First-principles data

| Compound | Symmetry | Case | Theory | Remark | Result |
|---|---|---|---|---|---|
| HfCu2 (10-11) surface | P6/mmm | film thickness 15.6 Å | HSEsol | - | work function Φ 4.2 eV |
| zircon-type lutetium orthovanadate | - | iridium on the vanadium site (Ir_V), substitution level 1/6 | TM | doubtful: it includes the strain energy of another functional's geometry | energy of substitution 8.7 eV |
| Rb2PdN2O4Cl2 | Cmce | - | DFT-HSE06 | - | computed band gap 3.6 eV |
| ordered Hf0.75Ti0.25S1.25Se0.75 | Cm | 2D sheet, 2-layer-thick film | mBEEF | - | effective mass of electrons 0.59 mₑ |
| Sn2HgBi2 (001) surface | P-1 | film thickness 5.7 Å | DFT-PBEsol | - | mean nearest-neighbor separation 2.912 Å; slab thickness d between the centres of the outermost atoms 4.112 Å; minimum nearest-neighbour distance 2.874 Å |
| W3SeS | Cmcm | - | DFT-HSE06 | doubtful: it includes the strain energy of another functional's geometry | ΔHf 0.1 eV/atom |
| cotunnite HfO2 | Pnma | In substituting for Hf, 1 in 8 | DFT-PBEsol | - | energy of substitution 7.8 eV |
| Co2PtAl3 | P4/mmm | (101) surface, 10.7 Å film | optB86b-vdW | - | electronic density of states near the Fermi level (within about 0.2 eV) 0.536 states/eV per atom |
| breyite (calcium metasilicate) | - | sulfur on the oxygen site (SO) (site 1 of 9), substitution level 1/36 | DFT-PBEsol | - | lattice parameter a 6.603 Å; cell parameter along the b axis 6.780 Å; lattice constant c 9.399 Å; avg. dopant–NN distance 2.028 Å; atomic volume change ΔΩ/Ω0 2.394 % |
| CuNi2GeO6 | R3 | neutral Ni vacancy (site 1 of 2), 40-atom cell | PBEsol+DMFT | - | largest paramagnetic-state d-shell local moment at long times 1.717 Bohr magnetons; largest instantaneous d-shell magnetic moment 1.817 Bohr magnetons |
| PtAu3 (110) surface | Pmmm | film thickness 4.6 Å | TM | - | electronic density of states near the Fermi level (within about 0.2 eV) 0.700 states/eV per atom |
| ScNi2Zn (110) surface | P4/mmm | film thickness 8.8 Å | DFT-r2SCAN | - | E_surf 1.3 J m⁻² |
| Pd2AuSn4 | R-3m | neutral Au-on-Pd antisite, 28-atom cell, from the pure elements | rev-vdW-DF2 | doubtful: it includes the strain energy of another functional's geometry | formation enthalpy 0.7 eV |
| SrMg5Pd2 | Immm | (010) surface, 12.2 Å film | mBEEF | - | work function Φ 3.3 eV |
| Ti4Co3IrAs4 | P-43m | - | DFT-PBEsol | - | bulk modulus B 181 GPa |
| Co5Pd3 | R3m | - | r²SCAN+rVV10 | - | electronic density of states near the Fermi level (within about 0.2 eV) 0.817 states/eV per atom; DOS spin polarization near EF -64.98 %; highest spin moment of any atom 2.158 Bohr magnetons |